amorphous SiO2 with 4.1×10¹⁴ OH/cm², reaction O-[C5H10F3Si]* + MoCl5 → O-MoCl4* + [C5H10F3Si]Cl at a full inhibitor layer of (dimethylamino)dimethyl(3,3,3-trifluoropropyl)silane (bound by SiMe2(C2H4CF3)(NMe2) + H* → SiC5H10F3* + C2H7N; 2.1 per nm²), less one molecule per cell,, lateral cell area: 1.45 nm²; r2SCAN+rVV10 (remark: one patch of a glass that a learned potential made; the slab has a lower form); reacting Si-Cl distance at the transition state 2.40 Å; reacting Mo-O distance at the transition state 2.33 Å; reacting Si-O distance at the transition state 1.93 Å; reacting Mo-Cl distance at the transition state 2.43 Å
pristine (100) surface of TiN, reaction Mn(EtCp)2 → Mn(EtCp)* + EtCp* (Mn(EtCp)2 = bis(ethylcyclopentadienyl)manganese), 1.16 nm² slab cell, gas phase at 10 Pa; transition-state theory on r2SCAN+rVV10 (remark: this method missed its lab check on sticking probabilities; a higher saddle may lie on the way; a lower path may exist; a structure isn't fully relaxed; crowded by its periodic images; the adsorbed molecule has a nearly broken bond); Arrhenius activation energy of the reaction from the adsorbed state (250 °C) 0.03 eV; log10 of the prefactor of the reaction from the adsorbed state in s⁻¹ (250 °C) 12.3; log10 of the rate constant of the reaction from the adsorbed state in s⁻¹ (250 °C) 11.9
amorphous HfO2 with 6.7×10¹⁴ OH/cm², HfCl4 adsorbed on a full inhibitor layer of hexafluoroacetylacetone (enol) (bound by Hhfac + OH* → C5HO2F6* + H2O; 2.5 per nm²), less one molecule per cell,, 1.19 nm² slab cell, gas phase at 10 Pa; transition-state theory on rev-vdW-DF2//r2SCAN+rVV10 (remark: not checked against measurements; one patch of a glass that a learned potential made; the reference layer relaxed to a lower form; with estimated vibrations); log10 of the equilibrium fractional coverage by the intact molecule, ignoring reactions (250 °C) -3.0
a-Si3N4 with 4.3 NH2/nm² and 4.3 NH/nm², reaction [C8H17O3P]H* + Hf(NMe2)4 → [C8H17O3P]Hf(NMe2)3* + HNMe2 (Hf(NMe2)4 = tetrakis(dimethylamido)hafnium) at a full inhibitor layer of octylphosphonic acid (bound by OctPO3H2 + NH2* → PC8H18O3* + NH3; 4.3 per nm²), 1.16 nm² slab cell, gas phase at 10 Pa; transition-state theory on ωB97M-V//r2SCAN+rVV10 (remark: not checked against measurements; from a constrained structure, not a true saddle; its edge-sharing tetrahedra may be unusually reactive; one patch of a glass that a learned potential made; the final products' energy is unknown; the slab has a lower form; with estimated vibrations); log10 of the net rate per site in s⁻¹, ignoring competing reactions (150 °C) -40.9; log10 of the net rate per site in s⁻¹, ignoring competing reactions (250 °C) -34.4; log10 of the net rate per site in s⁻¹, ignoring competing reactions (350 °C) -29.9
Mo(110) with a (2×1) array of threefold-coordinated O adatoms at a coverage of 0.5 ML, reaction Hf(NMe2)4 → HfC6H18N3* + C2H6N* (Hf(NMe2)4 = tetrakis(dimethylamido)hafnium) at a full inhibitor layer of aniline (bound by aniline → C6H6N* + ½ H2; 3.9 per nm²), less one molecule per cell,, lateral cell area: 1.82 nm²; rev-vdW-DF2//r2SCAN+rVV10 (remark: not checked against measurements; the inhibitors move aside, over an unknown barrier); reaction energy (from the separated reactants to the adsorbed products) 0.29 eV
clean W(110), reaction Mo(cht)(CO)3 → C10H7MoO3* + H* (by C-H scission; Mo(cht)(CO)3 = tricarbonyl(cycloheptatriene)molybdenum) at a full inhibitor layer of 3-hexyne (bound by hexyne → C6H9* + ½ H2; 3.4 per nm²), lateral cell area: 1.48 nm²; rev-vdW-DF2//r2SCAN+rVV10 (remark: not checked against measurements; the top may be a constrained point on the way into the layer); transition-state energy (relative to the separated reactants) 2.69 eV
amorphous Al2O3 with 7.2×10¹⁴ OH/cm², reaction MoCl5 → MoCl4* + Cl* at a full inhibitor layer of FC6H4NH2 (bound by FC6H4NH2 + OH* → C6H5NF* + H2O; 3.6 per nm²), less one molecule per cell,, lateral cell area: 1.11 nm²; r2SCAN+rVV10 (remark: not checked against measurements; in the adsorbed product the ligand only bridges to the surface; one patch of a glass that a learned potential made; the slab has a lower form); reaction energy (from the separated reactants to the adsorbed products) -1.74 eV
clean Cu(100), reaction Ru(EtCp)2 → C14H17Ru* + H* (by C-H scission; Ru(EtCp)2 = bis(ethylcyclopentadienyl)ruthenium) at a full inhibitor layer of aniline (bound by aniline → C6H6N* + ½ H2; 3.9 per nm²), less one molecule per cell,, 1.01 nm² slab cell, gas phase at 10 Pa; transition-state theory on optB88-vdW//r2SCAN+rVV10 (remark: not checked against measurements; crowded by its periodic images; the inhibitors move aside, over an unknown barrier; with estimated vibrations); Arrhenius activation energy of the reaction from the adsorbed state (250 °C) 1.29 eV; log10 of the rate constant of the reaction from the adsorbed state in s⁻¹ (250 °C) 1.3
clean Ru(0001), reaction [C2H3O2]* + Ru(C6H6)(chd) → [C2H3O2]Ru(C6H6)* + chd (Ru(C6H6)(chd) = (benzene)(1,3-cyclohexadiene)ruthenium) at a full inhibitor layer of acetic acid (bound by AcOH → C2H3O2* + ½ H2; 7.6 per nm²), 1.57 nm² slab cell, gas phase at 10 Pa; transition-state theory on r2SCAN+rVV10 (remark: not checked against measurements; from a constrained structure, not a true saddle; the true top may be higher; with estimated vibrations); log10 of the reaction probability per collision (250 °C) -30.1
bare NiAl(110) versus amorphous SiO2 with 4.1 OH per nm², initial uptake of MoOCl4 with no inhibitor, p_precursor = 10 Pa; transition-state theory on optB88-vdW//r2SCAN+rVV10 (no better than guessing on published processes) (remark: r2SCAN+rVV10 missed its lab check on sticking probabilities; first steps on ideal surfaces, not a film's selectivity; one patch of a glass that a learned potential made; the slab has a lower form; this approach missed its lab check on selectivity; uptake on NiAl(110) may be too high); log10 of the uptake rate on NiAl(110) over that on SiO2 (250 °C) 1.1; log10 of the uptake rate on NiAl(110) over that on SiO2 (400 °C) 1.9; log10 of the uptake rate on NiAl(110) over that on SiO2 (550 °C) 2.4
H-covered Co(0001) (1 ML, fcc sites), reaction Ru(EtCp)2 → C14H17Ru* + H* (by C-H scission; Ru(EtCp)2 = bis(ethylcyclopentadienyl)ruthenium), 0.84 nm² slab cell, gas phase at 10 Pa; transition-state theory on rev-vdW-DF2//r2SCAN+rVV10 (remark: this method missed its lab check on sticking probabilities; another reaction may be faster; assumes that the H is carried off; crowded by its periodic images); log10 of the net rate per site in s⁻¹, ignoring competing reactions (150 °C) -13.7; log10 of the net rate per site in s⁻¹, ignoring competing reactions (250 °C) -11.2; log10 of the net rate per site in s⁻¹, ignoring competing reactions (350 °C) -9.5; log10 of the net rate per site in s⁻¹, ignoring competing reactions (450 °C) -8.3
bare NiAl(110), reaction Hf(OtBu)4 → C16H35HfO4* + H* (by C-H scission; Hf(OtBu)4 = tetrakis(tert-butoxo)hafnium), 0.92 nm² cell; optB88-vdW//r2SCAN+rVV10 (remark: not checked against measurements); reaction energy (from the separated reactants to the adsorbed products) -1.27 eV